According to DFT-r2SCAN, magnesium cadmium mercury selenide (Mg₂CdHg₄Se₇) in No. 160 has a lowest optical phonon frequency at Γ (imaginary shown as negative) of 14.87 cm^-1.
At the DFT-r2SCAN level, indium aluminum phosphide (In₅AlP₆) in No. 156 shows a lowest optical phonon frequency at Γ (imaginary shown as negative) of 36.46 cm^-1, a lattice thermal conductivity at 300 K, averaged over x, y and z of 36.68 W/mK, an in-plane (⊥ c) lattice thermal conductivity at 300 K of 41.37 W/mK and an isotopically pure lattice thermal conductivity κ_pure at 300 K, averaged over x, y and z of 36.88 W/mK.